Calculated properties

| Formula | Space group | Method | a [Å] | Cell length b [Å] | Unit cell dimension c [Å] | Interaxial angle β in the conventional cell [degrees] |
|---|---|---|---|---|---|---|
| Ba₂NiAlF₉ | P2₁ | PBE+U | 5.644 | 7.419 | 8.989 | 91.10 |